First-principles data

[PBEsol+DMFT] RuSi2 [I4/mcm]: largest screened d-shell local moment in the paramagnetic phase = 0.000 μB, instantaneous d-shell moment (maximum over sites) = 1.419 μB, quasiparticle mass renormalisation = 1.063
[PBEsol+DMFT] VZn3 [P63/mmc]: largest screened d-shell local moment in the paramagnetic phase = 2.049 μB, instantaneous d-shell moment (maximum over sites) = 2.807 μB
[PBEsol+DMFT] Heusler FeCo2Ga: largest screened d-shell local moment in the paramagnetic phase = 2.601 μB, instantaneous d-shell moment (maximum over sites) = 2.802 μB
[PBEsol+DMFT] Cd2Mn3SSe4 [R3m] (remark: not the ground state): largest screened d-shell local moment in the paramagnetic phase = 4.819 μB, instantaneous d-shell moment (maximum over sites) = 4.837 μB
[PBEsol+DMFT] GdNiAs [P63/mmc]: largest screened d-shell local moment in the paramagnetic phase = 0.025 μB, instantaneous d-shell moment (maximum over sites) = 0.972 μB, quasiparticle mass renormalisation = 1.086
[PBEsol+DMFT] RuPt [P4/mmm], at the lattice parameters of CoPt: largest screened d-shell local moment in the paramagnetic phase = 0.175 μB, instantaneous d-shell moment (maximum over sites) = 1.575 μB, quasiparticle mass renormalisation = 1.154
[PBEsol+DMFT] MnPt4 [I4/m] (remark: not the ground state): largest screened d-shell local moment in the paramagnetic phase = 3.930 μB, instantaneous d-shell moment (maximum over sites) = 4.038 μB
[PBEsol+DMFT] NbIO4F2 [P1]: largest screened d-shell local moment in the paramagnetic phase = 0.000 μB, instantaneous d-shell moment (maximum over sites) = 1.341 μB
[PBEsol+DMFT] YNi4Sn [Cmmm]: largest screened d-shell local moment in the paramagnetic phase = 0.094 μB, instantaneous d-shell moment (maximum over sites) = 1.005 μB, quasiparticle mass renormalisation = 1.436
[PBEsol+DMFT] ScNi3B2 [P6/mmm]: largest screened d-shell local moment in the paramagnetic phase = 0.064 μB, instantaneous d-shell moment (maximum over sites) = 1.053 μB, quasiparticle mass renormalisation = 1.175
[PBEsol+DMFT] niobium monoxide (NbO) [Pm-3m], uniaxially strained by +1% along [111]: largest screened d-shell local moment in the paramagnetic phase = 0.080 μB, instantaneous d-shell moment (maximum over sites) = 1.583 μB, quasiparticle mass renormalisation = 1.132
[PBEsol+DMFT] YZn3Ni2 [Cmmm]: largest screened d-shell local moment in the paramagnetic phase = 0.055 μB, instantaneous d-shell moment (maximum over sites) = 0.952 μB, quasiparticle mass renormalisation = 1.164
[PBEsol+DMFT] Hf3VP4 [P3m1]: largest screened d-shell local moment in the paramagnetic phase = 1.132 μB, instantaneous d-shell moment (maximum over sites) = 2.151 μB, quasiparticle mass renormalisation = 1.913
[PBEsol+DMFT] ZrNbAl4 [P6/mmm]: largest screened d-shell local moment in the paramagnetic phase = 0.499 μB, instantaneous d-shell moment (maximum over sites) = 1.814 μB, quasiparticle mass renormalisation = 1.263
[PBEsol+DMFT] TiNb2Mn3 [P4/mmm], +1% strain along [100], no Poisson relaxation: largest screened d-shell local moment in the paramagnetic phase = 0.258 μB, instantaneous d-shell moment (maximum over sites) = 1.894 μB, quasiparticle mass renormalisation = 1.357
[PBEsol+DMFT] L12 MnPt3, +1.6% equibiaxial strain in (110): largest screened d-shell local moment in the paramagnetic phase = 3.995 μB, instantaneous d-shell moment (maximum over sites) = 4.096 μB
[PBEsol+DMFT] Sr2MnO3 [Immm], uniaxially strained by -0.5% along [010]: largest screened d-shell local moment in the paramagnetic phase = 4.579 μB, instantaneous d-shell moment (maximum over sites) = 4.623 μB
[PBEsol+DMFT] Ag4Ni [C2/m]: largest screened d-shell local moment in the paramagnetic phase = 0.468 μB, instantaneous d-shell moment (maximum over sites) = 1.022 μB, quasiparticle mass renormalisation = 2.331
[PBEsol+DMFT] RuAg4 [R-3m]: largest screened d-shell local moment in the paramagnetic phase = 0.673 μB, instantaneous d-shell moment (maximum over sites) = 1.716 μB, quasiparticle mass renormalisation = 1.531
[PBEsol+DMFT] Sr2Cr3As2O2 [I-4m2], -3% equibiaxial strain in (001): largest screened d-shell local moment in the paramagnetic phase = 3.680 μB, instantaneous d-shell moment (maximum over sites) = 3.781 μB
[PBEsol+DMFT] Lu2RuP [Amm2]: largest screened d-shell local moment in the paramagnetic phase = 0.070 μB, instantaneous d-shell moment (maximum over sites) = 1.454 μB, quasiparticle mass renormalisation = 1.064
[PBEsol+DMFT] RuNi [R-3m]: largest screened d-shell local moment in the paramagnetic phase = 0.177 μB, instantaneous d-shell moment (maximum over sites) = 1.586 μB, quasiparticle mass renormalisation = 1.431
[PBEsol+DMFT] vanadium diselenide (VSe2) [R3m], at 4 gigapascals: largest screened d-shell local moment in the paramagnetic phase = 0.531 μB, instantaneous d-shell moment (maximum over sites) = 1.865 μB, quasiparticle mass renormalisation = 1.534
[PBEsol+DMFT] D022 vanadium trialuminide, uniaxially strained by +1.6% along [100]: largest screened d-shell local moment in the paramagnetic phase = 0.159 μB, instantaneous d-shell moment (maximum over sites) = 1.850 μB, quasiparticle mass renormalisation = 1.262
[PBEsol+DMFT] ZrNi4Ag [F-43m], +1.2% equibiaxial strain in (001): largest screened d-shell local moment in the paramagnetic phase = 0.111 μB, instantaneous d-shell moment (maximum over sites) = 1.016 μB, quasiparticle mass renormalisation = 1.578
[PBEsol+DMFT] Zr2MoCN [C2]: largest screened d-shell local moment in the paramagnetic phase = 0.085 μB, instantaneous d-shell moment (maximum over sites) = 1.743 μB, quasiparticle mass renormalisation = 1.043
[PBEsol+DMFT] Ti3Cu4 [I4/mmm], uniaxially strained by +1% along [001]: largest screened d-shell local moment in the paramagnetic phase = 0.377 μB, instantaneous d-shell moment (maximum over sites) = 1.699 μB, quasiparticle mass renormalisation = 1.332
[PBEsol+DMFT] A15 Mo3Sn [Pm-3n]: largest screened d-shell local moment in the paramagnetic phase = 0.064 μB, instantaneous d-shell moment (maximum over sites) = 1.767 μB, quasiparticle mass renormalisation = 1.120
[PBEsol+DMFT] B2 rhodium aluminide [Pm-3m], uniaxially strained by +2% along [110]: largest screened d-shell local moment in the paramagnetic phase = 0.053 μB, instantaneous d-shell moment (maximum over sites) = 1.122 μB, quasiparticle mass renormalisation = 1.077
[PBEsol+DMFT] Fe2As2O7 [C2/m]: largest screened d-shell local moment in the paramagnetic phase = 3.841 μB, instantaneous d-shell moment (maximum over sites) = 3.866 μB
[PBEsol+DMFT] MnRuP4 [P2/m]: largest screened d-shell local moment in the paramagnetic phase = 1.087 μB, instantaneous d-shell moment (maximum over sites) = 2.059 μB, quasiparticle mass renormalisation = 2.280
[PBEsol+DMFT] Ni2AuIn [P4/mmm]: largest screened d-shell local moment in the paramagnetic phase = 0.089 μB, instantaneous d-shell moment (maximum over sites) = 0.976 μB, quasiparticle mass renormalisation = 1.474